| Crystal | System | Functional | Remark | Result |
|---|---|---|---|---|
| Ga + Ge system (two neutral atoms in free space) | lowest electronic state obtained, classical binary collision, repulsive part of the potential only, energy in the centre-of-mass frame | scalar-relativistic Hartree-Fock | not checked against measurements | momentum-transfer cross section (at 100 eV) 3.71 Å²; momentum-transfer cross section (at 300 eV) 2.34 Å²; momentum-transfer cross section (at 1000 eV) 1.30 Å²; momentum-transfer cross section (at 3000 eV) 0.663 Å² |
| gas-phase dissociation TaMeCl⁺ → TaMe⁺ + Cl | - | ωB97M-V//ωB97X-D3(BJ) | not checked against measurements | dissociation energy at 0 K 4.72 eV |
| substitutional nitrogen impurity (N_O) in an amorphous oxide of Ga and Zn in the atomic ratio 2:1 | O site, d(Ga–O) = 1.89, 1.93, 1.96 Å in the defect-free cell | HISS | a learned potential made the glass; not checked against measurements, and a related check on crystals missed; a single hole may be bound too weakly; one site in one model; includes a lasting rearrangement of the glass | transition level below conduction band (+1/0) 1.96 eV; transition level below conduction band (0/-1) 2.01 eV; transition level above valence band (+1/0) 1.74 eV; transition level above valence band (0/-1) 1.69 eV |
| gaseous Rh(CO)2 | name: dicarbonylrhodium | PBE0-D3(BJ)//ωB97X-D3(BJ) | not checked against measurements; a ground state's spin is unsure | adiabatic ionization energy 7.86 eV |
| theta-aluminum(III) oxide | vacancy–vacancy complex (V$_{\mathrm{O}}$–V$_{\mathrm{Al}}$), lowest-energy structure taken separately for each charge | r²SCAN | not checked against measurements | transition level above valence band (+1/0) 0.14 eV; pressure coefficient of the transition level's height above the valence band (+1/0) -12 meV/GPa; pressure coefficient of the transition level's depth below the conduction band (+1/0) 57 meV/GPa |
| baddeleyite-type hafnium(IV) oxide | vacancy–vacancy complex (V$_{\mathrm{O}}$–V$_{\mathrm{O}}$), lowest-energy structure taken separately for each charge | DD-r2SCAN | its two charges lie on unlike sites or axes; not checked against measurements | transition level above valence band (0/-1) 5.38 eV; pressure coefficient of the transition level's height above the valence band (0/-1) 6 meV/GPa; pressure coefficient of the transition level's depth below the conduction band (0/-1) 2 meV/GPa |
| gas-phase dissociative electron attachment e⁻ + PtCp(OH) → PtCp + OH⁻ | - | r2SCAN-D4//ωB97X-D3(BJ) | not checked against measurements | thermochemical threshold energy at 0 K 2.17 eV |
| oxidation of the Si-Si bond in the SiGe cluster model SiH$_2$(OH)-Si(SiH$_3$)(GeH$_3$)$_2$ by aqueous H$_2$O$_2$ | microsolvated by 3 additional H2O, c(etchant) = 1 mol/L, oxidation in multiple steps | B3LYP-D4/C-PCM | this method missed its lab check | Gibbs energy rise at 25 °C (between the two points that set ωB97M-V's barrier) 81.1 kJ/mol |